Simulation summary

Crystal, System, Theory, Remark, Transition-state energy relative to the adsorbed reactant [eV]
reaction Ru(C6H6)(chd)* → Ru(C6H6)* + chd* on Ru(0001) precovered with 10.1 H per nm², "1.59 nm² cell, chd: 1,3-cyclohexadiene", RPBE//rev-vdW-DF2, "the search may have missed a lower arrangement of the layer; only an estimate, as no saddle converged; the reactant is unbound in this method, so this means little", 5.47
conversion of the ring species cyclo[CH(O)CH2CHCHCHCH]* to cyclo[CCH2CH(O)CHCHCH]* with release of H* onto Mo(110), -, optB88-vdW//rev-vdW-DF2, the same calculation in rev-vdW-DF2 missed its lab check, 0.65